compound, symmetry, case, experiment, method, remark, result
B4C, Cm, "substitutional Ge on the C site (site 1 of 3), 1 of 12 replaced", "undoped B4C (icosahedral, R-3m): band gap = 2.0 eV", HSE06, -, theoretical widest gap near the Fermi level 3.754 eV; theoretical gap between filled and empty levels 3.754 eV
Ge2TiSiO8, Pmmm, -, -, SCAN+rVV10, -, hole mass (harmonic mean over directions) 1.521 m_e
Ir3Ti2Zr3, P63/mcm, -, -, r2SCAN, -, lattice constant a 7.895 Å; lattice constant c 5.283 Å
RhIrLaAs2, Cmme, -, -, HSE06, -, density of states within about 0.4 eV of the Fermi level 0.437 states/eV per atom
Pb2SnSSe2, Imm2, "(100) surface, 6.3 Å film", -, HSE06, -, surface energy 0.48 J/m²
Nb2Si3C5, P3m1, "substitutional N on the C site (site 3 of 5), 1 of 20 replaced", -, r2SCAN+rVV10, -, substitution energy -2.03 eV
Ni5SiSe2, I4/mmm, -, -, r2SCAN+D3(BJ), -, volume 13.8 Å³ per atom
Mn5ZnGa4, P4/mmm, -, -, PBEsol, -, elastic constant C33 176.9 GPa; elastic constant C44 106.5 GPa; largest spin moment on one atom 2.517 μB; Poisson's ratio (Hill average) 0.273; longitudinal speed of sound in a polycrystal 5.549 km/s; transverse speed of sound in a polycrystal 3.101 km/s
Al3InB2As6, P1, -, -, r2SCAN, -, lattice constant a 3.858 Å; lattice constant b 6.687 Å; lattice constant c 10.38 Å
Zr6N6Te2S, P-31m, -, -, HSE06, -, highest zone-centre vibration of the computed cell 659.6 cm⁻¹
FeMoO4, F-43m, "neutral Mo-on-Fe antisite, 24-atom cell, from the pure elements", -, PBEsol, -, formation energy 1.03 eV
HfRuSb, F-43m, "(110) surface, 17.7 Å film", -, HSE06, doubtful: it includes the strain energy of another functional's geometry, surface energy 1.51 J/m²